wurtzite GaN (P63mc) was studied in DFT-r2SCAN (remark: doubtful), where its extinction coefficient at 193 nm equals 1.057.